DFT results

crystal, space group, system, theory, remark, result, observed
HfSe2Te2Zr, -, ultrathin sheet, DFT-r2SCAN, -, ionisation energy 4.94 eV, -
B4CoFe3, Pm, "under uniaxial strain of +3% in the [010] direction, other dimensions fixed", RPBE, -, magnetization M 0.45 μB per atom, -
HfO4Zr, P-4m2, -, DFT-PBE, -, unit cell dimension a 3.609 Å; length of lattice vector c 5.262 Å; density 8.087 g/cm^3; mean NN distance 2.073 Å, -
Al3Pd12Zn, P4/mmm, -, PET-OMat-S (machine-learned potential), -, formation energy per atom -0.54 eV atom⁻¹, -
LuO4Ta, Cmmm, -, MACE-MPA-0 (machine-learned potential), -, lowest optical phonon frequency at Γ (imaginary shown as negative) -83.27 cm-1, -
cubic GeS, Fm-3m, -, rev-vdW-DF2, -, density 4.392 g/cm^3; mean NN distance 2.705 Å; unit cell dimension a 5.410 Å; closest interatomic contact involving germanium 2.705 Å, GeS (amorphous): density = 3.31 g/cm³ (freshly precipitated powder)
MoN6Ti5, C2/m, uniaxial [001] strain of -3.6%, WC, -, DOS near E_F (about ±0.4 eV) 0.436 states/eV per atom, -
BGaNP, P3m1, external pressure of 0.5 GPa, r²SCAN+rVV10, -, DOS near E_F (about ±0.2 eV) 0.136 states/eV per atom, -
Ge3Si3N8, Cc, +1.2% biaxial strain in the (001) plane, HSE06@PBE, -, theoretical minimum direct energy gap 4.500 eV, -
AlGaInP3, Imm2, "under biaxial strain of +2% in the (001) plane, other dimensions fixed", DFT-PBE, -, lowest optical phonon frequency at Γ (imaginary shown as negative) 76.91 cm-1, -
L12 Fe3Ga, Pm-3m, -2.4% uniaxial strain along [001], WC, without LO-TO splitting, ω_max(Γ) 313 cm-1, -
Sc2O3, Ia-3, on the lattice of Y2O3, DFT-PBEsol, -, mean NN distance 2.126 Å; average distance from the Sc site to its 6 nearest neighbors 2.251 Å, -
AlN4Sc2Y, P1, "P1 configuration, 50% heteroatomic pairs", DFT-PBEsol, -, density 4.788 g/cm^3; mean NN distance 2.147 Å; unit cell dimension a 5.475 Å; lattice constant b 6.329 Å; length of lattice vector c 6.381 Å, -
B2 PtZr, -, -, DFT-PBE, -, formation energy per atom -0.92 eV atom⁻¹, PtZr (Cmcm): formation enthalpy = -190 kJ/mol
tetragonal ClOY, P4/nmm, -, TASK, -, theoretical band gap E_g 6.67 eV, -
PtS2, P-3m1, -0.8% biaxial strain in the (0001) plane, GFN1-xTB (tight binding), -, energy relative to the unstrained structure 0.344 meV per atom; average in-plane stress (tensile positive) -0.311 GPa, -